DFT results

TiNb (#227) | r²SCAN | compression modulus 142 GPa
Y2BiTe (#166) | GGA-PBEsol | compression modulus 63 GPa
Ca2PBr (R-3m), on the lattice of Ca2PI | PET-OMAD-S (machine-learned potential) | compression modulus 25 GPa
Ba2SrV2O8 (R-3m) | revPBE0 | compression modulus 71 GPa
CaPb2WO6 (C2/m) | GGA-PBEsol | compression modulus 114 GPa
K2YBiSe3S (#6) | PET-OMat-S (machine-learned potential) | compression modulus 35 GPa
CuZnAs (#186) | HSE | compression modulus 75 GPa
GaAlPBi (#156) | PET-OMat-S (machine-learned potential) | compression modulus 48 GPa
γ-titanium aluminide (#123) | GGA-PBEsol | compression modulus 121 GPa [expt.: TiAl (γ, P4/mmm): bulk modulus 110 GPa (298 K)]
Hg4SSeTe2 (#156) | GGA-PBEsol | compression modulus 46 GPa
CrCo3Ni (#8) | PET-OMat-S (machine-learned potential) | compression modulus 150 GPa
MgCdGe2P4 (#82) | PET-OMAD-S (machine-learned potential) | compression modulus 70 GPa
Mg2AuGaSe4 (I-42m) | PET-OMat-S+D3(BJ) (machine-learned potential) | compression modulus 56 GPa
TiTa3C2 (P3m1) | SevenNet-0 (machine-learned potential) (remark: doubtful: the cell is unstable against strain in DFT) | compression modulus 216 GPa
Hf2GeSiO8 (#35) | GGA-PBEsol | compression modulus 234 GPa
TiZrWN3 (#174) | MACE-MPA-0 (machine-learned potential) | compression modulus 303 GPa
Zr4RuCu (#65) | HSE | compression modulus 133 GPa
Ru7Ir (Cmm2) | PET-MAD-S 1.6 (machine-learned potential) | compression modulus 265 GPa
YGa2AlAs4 (#121) | HSE | compression modulus 64 GPa
Sc2Ni8AlIn (#71) | MACE-MPA-0 (machine-learned potential) | compression modulus 131 GPa
Zr2OS (#194) | GGA-PBEsol | compression modulus 184 GPa
Cs3LiBr4 (Pm-3m) | LDA | compression modulus 17 GPa
ZnCdCu4O6 (#25) | r²SCAN | compression modulus 97 GPa
VMoIr6 (#225) | LDA | compression modulus 377 GPa
YAgO (P4/nmm) | SevenNet-l3i5 (machine-learned potential) | compression modulus 83 GPa
Ti8FeRuPd2 (#139) | GGA-PBEsol | compression modulus 164 GPa
Cu2InSb2 (#164) | HSE | compression modulus 61 GPa
vanadium phosphide (#187) | PET-OMAD-S (machine-learned potential) | compression modulus 179 GPa
Na2TeF6 (#162) | SevenNet-l3i5+D3(BJ) (machine-learned potential) | compression modulus 43 GPa
Li2PbF6 (P-31m) | HSE | compression modulus 58 GPa
Cs2AuH (#166) | GGA-PBEsol | compression modulus 9 GPa
Mn2FeIn (#216) | HSE (remark: not the ground state) | compression modulus 76 GPa